DFT results

non-crystalline Mg0.58Al0.34Si0.08O1.25 was studied in r2SCAN (remark: a learned potential made the glass), where its formation energy equals -2.938 eV/atom.
amorphous Si70Sc22Al8 oxide was studied in r2SCAN (remark: a learned potential made the glass), where its formation energy equals -3.068 eV/atom.
non-crystalline Ge0.25Se0.75 was studied in r2SCAN+D3 (remark: a learned potential made the glass), where its formation energy equals -0.126 eV/atom.
non-crystalline Ge21Si5Te74 was studied in r2SCAN+D3 (remark: a learned potential made the glass), where its formation energy equals 0.057 eV/atom.
non-crystalline Si0.66Y0.26Ti0.08O1.87 was studied in r2SCAN (remark: a learned potential made the glass), where its formation energy equals -3.151 eV/atom.
Within r2SCAN, non-crystalline Si0.51Y0.39Ti0.1OxNy (N/(N+O) = 0.37) (remark: a learned potential made the glass) is found to have a formation energy of -2.551 eV/atom.
Within r2SCAN, amorphous Si79Sr21 oxynitride with 23% N (remark: a learned potential made the glass) is found to have a formation energy of -2.517 eV/atom.
Within r2SCAN+D3, amorphous Sb22Si13Ge12Se32.9S20.1 (remark: a learned potential made the glass) is found to have a formation energy of -0.266 eV/atom.
non-crystalline Si0.57Ta0.43OxNy (N/(N+O) = 0.35) was studied in r2SCAN (remark: a learned potential made the glass), where its formation energy equals -2.142 eV/atom.